DFT results

transition-state theory on optB88-vdW//r2SCAN+rVV10 gives (1-ethyl-1,4-cyclohexadiene)(ethylbenzene)ruthenium adsorbed on SiO₂(101) in the α-cristobalite phase functionalized with Si-H groups at 4.9 nm⁻² (in-plane cell area 1.63 nm², pressure of the gas 10 Pa) (remark: not checked against measurements) a log10 of the equilibrium fractional coverage of the molecular (non-dissociated) precursor state at 250 °C, ignoring its reactions of -5.9.

rev-vdW-DF2//r2SCAN+rVV10 predicts that (1,3-cyclohexadiene)(p-cymene)ruthenium adsorbed on a full inhibitor layer of acetic acid (bound by AcOH → C2H3O2* + ½ H2; 5.6 per nm²) on TiN (100), bare (1.78 nm² surface unit cell) (remark: not checked against measurements) has an E_ads of the molecule (negative = bound) of -0.50 eV.

HSE06-D3(BJ)//r2SCAN+rVV10 predicts that H2 adsorbed on amorphous TiO2 with 4.1 OH per nm², carrying the product of O-H* + Mo(NtBu)2(NMe2)2 → O-Mo(NtBu)2(NMe2)* + HNMe2 (1.46 nm² cell) (remark: not checked against measurements; one patch of a glass that a learned potential made; the precursor's own reaction is doubtful) has an E_ads of the molecule (negative = bound) of -0.16 eV.

transition-state theory on r2SCAN+rVV10 predicts that the reaction WCl5 → WCl4* + Cl* on clean Mo(110) (in-plane cell area 1.12 nm², pressure of the gas 10 Pa) (remark: this method missed its lab check on sticking probabilities; a lower path may exist; a structure isn't fully relaxed; with estimated vibrations) has a log10 of the site-normalized net reaction rate in s⁻¹ at 150 °C, with competing channels neglected of 4.1, a log10 of the site-normalized net reaction rate in s⁻¹ at 250 °C, with competing channels neglected of 4.1, a log10 of the site-normalized net reaction rate in s⁻¹ at 350 °C, with competing channels neglected of 4.0 and a log10 of the site-normalized net reaction rate in s⁻¹ at 450 °C, with competing channels neglected of 4.0.

transition-state theory on rev-vdW-DF2//r2SCAN+rVV10 predicts that the reaction MoO2(acac)2 → MoO(acac)2* + O* (MoO2(acac)2 = bis(acetylacetonato)dioxomolybdenum) at a full inhibitor layer of (dimethylamino)trimethylsilane (bound by SiMe3(NMe2) → SiC5H14N* + ½ H2; 2.0 per nm²) on clean W(110) (in-plane cell area 1.48 nm², pressure of the gas 10 Pa) (remark: not checked against measurements; the inhibitors move aside, over an unknown barrier; with estimated vibrations) has an Arrhenius parameter Ea for the rate constant from the adsorbed state at 250 °C of 0.90 eV, a log10 of the first-order rate constant for reaction of the adsorbed species, in s⁻¹, at 250 °C of 4.8, a log10 kr (reverse reaction, kr in s⁻¹) at 250 °C of -0.2 and a log10 of the reactive sticking probability at 250 °C of 0.0.

optB88-vdW//r2SCAN+rVV10 predicts that the reaction Hf(OtBu)4 → Hf(OtBu)3* + OtBu* (Hf(OtBu)4 = tetrakis(tert-butoxo)hafnium) on amorphous Al2O3 with 7.2 F per nm² (2.22 nm² cell) (remark: not checked against measurements; one patch of a glass that a learned potential made; the slab has a lower form) has a reaction energy from the separated reactants to the adsorbed products of -4.07 eV.

transition-state theory on rev-vdW-DF2//r2SCAN+rVV10 gives bis(ethylcyclopentadienyl)ruthenium adsorbed on clean Ir(111) (in-plane cell area 1.02 nm², pressure of the gas 10 Pa) (remark: this method missed its lab check on desorption; crowded by its periodic images; the adsorbed molecule has a nearly broken bond) a log10 of the equilibrium fractional coverage of the molecular (non-dissociated) precursor state at 250 °C, ignoring its reactions of 0.0.

transition-state theory on ωB97M-V//r2SCAN+rVV10 predicts that the reaction Ru(EtCp)* + H2 → RuH* + EtCpH on amorphous Si3N4 with 4.3 NH2 and 4.3 NH per nm², carrying the product of N-H* + Ru(EtCp)(NC4H4) → N-Ru(EtCp)* + pyrrole (in-plane cell area 1.16 nm², pressure of the gas 10 Pa) (remark: not checked against measurements; a lower path may exist; its edge-sharing tetrahedra may be unusually reactive; one patch of a glass that a learned potential made; the precursor's own reaction is doubtful; the saddle covers only part of the step; the slab has a lower form; with estimated vibrations) has a log10 of the first-order rate constant for reaction of the adsorbed species, in s⁻¹, at 250 °C of 0.9.

transition-state theory on HSE06-D3(BJ)//r2SCAN+rVV10 gives the reaction Si-H* + Ru(dmbd)(CO)3 → Si-Ru(CO)3(dmbd·H)* (Ru(dmbd)(CO)3 = tricarbonyl(2,3-dimethylbutadiene)ruthenium) on (2×1)-reconstructed Si₀.₅Ge₀.₅(100) with each dimer atom capped by one H (in-plane cell area 1.22 nm², pressure of the gas 10 Pa) (remark: r2SCAN+rVV10 missed its lab check on sticking probabilities; one random arrangement of the alloy; the saddle may be that of another motion; with estimated vibrations) a log10 of the first-order rate constant for reaction of the adsorbed species, in s⁻¹, at 250 °C of -0.9.

rev-vdW-DF2//r2SCAN+rVV10 gives the reaction C8H18O3P* + H2 → OctPO3H2 + H* at a full inhibitor layer of octylphosphonic acid (bound by OctPO3H2 → PC8H18O3* + ½ H2; 5.4 per nm²) on clean Cu(111) (1.48 nm² surface unit cell) (remark: r2SCAN+rVV10 missed its lab check on layers' densities and losses; other bonds change too) an overall energy change of reaction from isolated reactants to isolated products of 1.17 eV and a desorption energy of the gaseous by-product of 0.79 eV.

transition-state theory on r2SCAN+rVV10 gives the reaction MoCl5 → MoCl4* + Cl* at a full inhibitor layer of trimethoxy(propyl)silane (bound by Si(nPr)(OMe)3 → SiC6H15O3* + ½ H2; 1.4 per nm²), less one molecule per cell, on clean Co(0001) (in-plane cell area 1.47 nm², pressure of the gas 10 Pa) (remark: not checked against measurements; an unconfirmed saddle; its electronic state is in doubt; other bonds change too; the product can fall back, so it assumes a further step that takes 1 s; with estimated vibrations) a log10 of the site-normalized net reaction rate in s⁻¹ at 250 °C, with competing channels neglected of 2.8, a log10 of the site-normalized net reaction rate in s⁻¹ at 400 °C, with competing channels neglected of 2.2 and a log10 of the site-normalized net reaction rate in s⁻¹ at 550 °C, with competing channels neglected of 1.8.

optB88-vdW//r2SCAN+rVV10 gives (cyclopentadienyl)tris(dimethylamido)hafnium adsorbed on a full inhibitor layer of 1-octanethiol (bound by OctSH → C8H17S* + ½ H2; 5.7 per nm²), less one molecule per cell, on clean Ru(0001) (1.57 nm² surface unit cell) (remark: not checked against measurements; the reference layer relaxed to a lower form) an E_ads of the molecule (negative = bound) of -0.81 eV.

transition-state theory on HSE06-D3(BJ)//r2SCAN+rVV10 gives the reaction Ru(dmpd)* + H2 → RuH* + Hdmpd on Cu2O(100) with 5.6 bridging OH per nm² (a model of copper's native oxide), carrying the product of O-H* + Ru(dmpd)2 → O-Ru(dmpd)* + Hdmpd (in-plane cell area 1.43 nm², pressure of the gas 10 Pa) (remark: not checked against measurements; a spin crossing wasn't calculated; the precursor's own reaction is doubtful; the reference surface relaxed to a lower form) a log10 kr (reverse reaction, kr in s⁻¹) at 250 °C of 10.9.

transition-state theory on r2SCAN+rVV10 predicts that tetrakis(dimethylamido)hafnium adsorbed on a full inhibitor layer of butylphosphonic acid (bound by BuPO3H2 → PC4H10O3* + H*; 2.8 per nm²), less one molecule per cell, on wurtzite CoO(0001) with 5.7 bridging OH per nm² (a model of cobalt's native oxide) (1.40 nm² cell, gas at 10 Pa) (remark: not checked against measurements; with estimated vibrations) has a log10 of the equilibrium fractional coverage of the molecular (non-dissociated) precursor state at 250 °C, ignoring its reactions of -8.3.

transition-state theory on r2SCAN+rVV10 predicts that the reaction Mo(NMe2)3* + H2 → MoH(NMe2)2* + HNMe2 on amorphous MoO3 with 4.1 OH per nm² (a model of molybdenum's native oxide), carrying the product of O-H* + Mo(NMe2)4 → O-Mo(NMe2)3* + HNMe2 (in-plane cell area 1.46 nm², pressure of the gas 10 Pa) (remark: not checked against measurements; a structure isn't fully relaxed; its electronic state is in doubt; one patch of a glass that a learned potential made; the precursor's own reaction is doubtful) has an Arrhenius activation energy for desorption of the gaseous product at 250 °C of 0.66 eV, a log10 of the product desorption prefactor in s⁻¹ (250 °C) of 17.2 and a common logarithm of k_des in s⁻¹ for the volatile product at 250 °C of 10.8.

rev-vdW-DF2//r2SCAN+rVV10 predicts that the reaction HfCpCl3 → Hf(C5H5)Cl2* + Cl* (HfCpCl3 = trichloro(cyclopentadienyl)hafnium) on Ru(0001) surface covered by disordered RuO₂ with 3.8 OH/nm² (Ru native-oxide model) (1.57 nm² surface unit cell) (remark: r2SCAN+rVV10 missed its lab check on barriers; an unconfirmed saddle; its electronic state is in doubt; one patch of a glass that a learned potential made) has an apparent activation energy relative to the separated reactants of -1.16 eV.